Calculated properties

Si (space group Fd-3m), interstitial B at the Lomer edge dislocation, Burgers vector 1/2⟨110⟩, line along ⟨110⟩, glide plane (001), core structure: 5/7 ring, one defect per 15.4 Å of line
functional: r2SCAN
remark: the crystal between the cell's cores is strongly sheared
distance from B to its nearest atom (in the bulk, charge +1): 2.02 Å
Löwdin charge of B (in the bulk, charge +1): -0.68 e

silicon carbide (space group P6_3mc), B on C's site at the Si core of the basal 30° Shockley partial, 4H polytype, Burgers vector 1/3⟨1-100⟩, line along ⟨11-20⟩, glide plane (0001), core structure: glide set, with its core atoms paired along the line, one defect per 12.3 Å of line
functional: r2SCAN
distance from B to its nearest atom (at the core, charge -1): 1.9 Å
Löwdin charge of B (at the core, charge -1): -1.11 e
distance of its best site from the core's centre (charge -1): 2.8 Å
excess Voronoi volume of its best site in the clean core (charge -1): 7.5 %